At the r2SCAN level, orthorhombic Pt8Y2B (space group Amm2, No. 38) shows a colour CIELAB (L*) of 83, a colour CIELAB (a*) of 1, a colour CIELAB (b*) of 4 and a colour CIELAB (C*) of 4. According to r2SCAN, CaLa2HfP4 (space group P2/m) has a colour CIELAB (L*) of 66, a colour CIELAB (a*) of 0.00, a colour CIELAB (b*) of 3 and a colour CIELAB (C*) of 3. At the r²SCAN+rVV10 level, monoclinic AuIrBa4I2 (space group P2/m, No. 10) shows a colour CIELAB (L*) of 53, a colour CIELAB (a*) of 3, a colour CIELAB (b*) of -7 and a colour CIELAB (C*) of 7. According to r2SCAN, BaMgZn2Al2 (space group P-3m1) has a colour CIELAB (L*) of 84, a colour CIELAB (a*) of -2, a colour CIELAB (b*) of -1 and a colour CIELAB (C*) of 2. According to r2SCAN, monoclinic Ga3NiSc2 (space group Cm, No. 8) has a colour CIELAB (L*) of 75, a colour CIELAB (a*) of 2, a colour CIELAB (b*) of -2 and a colour CIELAB (C*) of 3. At the r2SCAN level, tetragonal Cu3PdLa2Ge4 (space group P-4m2, No. 115) shows a colour CIELAB (L*) of 77, a colour CIELAB (a*) of -3, a colour CIELAB (b*) of 3 and a colour CIELAB (C*) of 4. At the r2SCAN level, tetragonal ZnAu2Y3 (space group P4/mmm, No. 123) shows a colour CIELAB (L*) of 73, a colour CIELAB (a*) of -1, a colour CIELAB (b*) of 7 and a colour CIELAB (C*) of 7. At the r2SCAN level, MnRuIr2 (space group I4/mmm) shows a colour CIELAB (L*) of 86, a colour CIELAB (a*) of 0.00, a colour CIELAB (b*) of -1 and a colour CIELAB (C*) of 1. At the r2SCAN level, orthorhombic NbTa2Ge6 (space group C222, No. 21) shows a colour CIELAB (L*) of 81, a colour CIELAB (a*) of -1, a colour CIELAB (b*) of 1 and a colour CIELAB (C*) of 1. According to r2SCAN, trigonal CdRh3Zr2 (space group P-3m1, No. 164) has a colour CIELAB (L*) of 73, a colour CIELAB (a*) of 1, a colour CIELAB (b*) of 1 and a colour CIELAB (C*) of 2. According to r2SCAN, trigonal Al2ZnAu2Y (space group P-3m1, No. 164) has a colour CIELAB (L*) of 79, a colour CIELAB (a*) of 6, a colour CIELAB (b*) of 4 and a colour CIELAB (C*) of 7. At the r2SCAN level, tetragonal Pd2CaSr (space group P4/mmm, No. 123) shows a colour CIELAB (L*) of 82, a colour CIELAB (a*) of 2, a colour CIELAB (b*) of 12 and a colour CIELAB (C*) of 13. At the r2SCAN level, tetragonal ZrGeTe (space group P4/nmm, No. 129) shows a colour CIELAB (L*) of 70, a colour CIELAB (a*) of -3, a colour CIELAB (b*) of -4 and a colour CIELAB (C*) of 4. According to r2SCAN, tetragonal Sn4Ir3RhBa2 (space group P-4m2, No. 115) has a colour CIELAB (L*) of 79, a colour CIELAB (a*) of -5, a colour CIELAB (b*) of 8 and a colour CIELAB (C*) of 9. According to r2SCAN, hexagonal Zn2CoLa6 (space group P-62m, No. 189) has a colour CIELAB (L*) of 86, a colour CIELAB (a*) of 0.00, a colour CIELAB (b*) of 3 and a colour CIELAB (C*) of 3. According to r2SCAN, La2Rh4SnGe3 (space group P-4m2) has a colour CIELAB (L*) of 75, a colour CIELAB (a*) of 1, a colour CIELAB (b*) of 5 and a colour CIELAB (C*) of 5.